{"formula": "free-standing (111) slab of polar orthorhombic (Pca21) HfO2 with 6 cation layers", "case": "polar axis c, with 1 × (OH⁻ added on the positive face and H⁺ added on the negative face), doped with 2 N for O and 1 O vacancy per 45 Å² cell, dopants in the middle layers", "xc": "LDA on r2SCAN+rVV10 geometries", "remark": "not checked against measurements; the doped film is only metastable", "solution energy (taking up NH3 and giving off H2O) [eV per N]": 3.117}